Within SOGGA, neutral boron at an interstitial site in Au1 In1 Mg2 in P4/mmm (simulation box of 32 atoms) is found to have an electronic density of states near the Fermi level (within about 0.4 eV) of 0.341 states/eV per atom.
An isolated sheet of Se3 Te5 Zr4 in Pm (1 layer thick) was studied in r²SCAN+D3(BJ) (remark: doubtful: the average over energy may be far from the value at the Fermi level itself, and can even change the other way), where its electronic density of states near the Fermi level (within about 0.2 eV) equals 0.169 states/eV per atom.
Within GGA-PBEsol, nickel incorporated on the rhodium sublattice in Fe1 Mg1 Pt1 Rh1 in F-43m (1/8 substitution) is found to have a substitution energy E_sub of 0.53 eV.
The (001) surface of Sr2LaF8 in Immm (12.1 Å film) was studied in GGA-PBEsol, where its WF equals 6.29 eV.
The (11-20) facet of Ba1 Ga1 Ni1 Pd1 in R3m (6.4 Å thick film) was studied in HSE, where its computed band gap equals 0.00 eV.
An isolated sheet of Bi1 In1 S1 in C2/m (3 monolayers) was studied in r²SCAN+D3(BJ), where its electron band mass equals 0.17 m_0.
Within HSE, germanium incorporated on the phosphorus sublattice (site 1 of 2) in Mg1 O10 P2 Sb2 in P1 (1/6 substitution) is found to have a length of lattice vector a of 5.494 Å, a b lattice parameter of 5.486 Å, a length of lattice vector c of 7.676 Å, a mean distance between the dopant and its 4 nearest neighbours of 1.753 Å and a volume change per atom of -3.226 %.
Within r²SCAN+D3(BJ)+SOC, the (110) surface of SrCaAuAl in Amm2 (9.4 Å film) is found to have a WF of 3.02 eV.